Simulation summary

compound & space group & case & theory & remark & result \\
\hline
orthorhombic Cu3 Rh5 & Cmmm, no. 65 & - & HSE12s & - & density of electronic states g(E) within roughly 0.2 eV on either side of the Fermi level 0.673 states/eV per atom; polycrystalline shear modulus in the Voigt-Reuss-Hill approximation 85.86 GPa; VRH Young's modulus 226.7 GPa; polycrystalline Poisson's ratio ν (Hill average) 0.320; longitudinal sound velocity v_l (polycrystalline) 5.374 km s⁻¹; transverse elastic wave velocity in the polycrystal 2.765 km s⁻¹ \\
monoclinic B2 Ba2 Mn1 O6 & C2/m, no. 12 & FM state & r2SCAN meta-GGA & doubtful & conduction-band effective mass 1.51 m0 \\
orthorhombic Al2 Co4 Mg1 Mn1 & Pmmm, no. 47 & - & DFT (PBEsol) & - & longitudinal sound velocity v_l (polycrystalline) 6.884 km s⁻¹; transverse elastic wave velocity in the polycrystal 3.998 km s⁻¹; Debye temperature derived from elastic moduli 584.0 K \\
monoclinic Al1 Ga3 Se1 Te3 & Cm, no. 8 & - & rev-vdW-DF2 & doubtful: it relaxed to a cell whose proportions differ from the given one's by over 8% & ΔH_f -0.41 eV per atom \\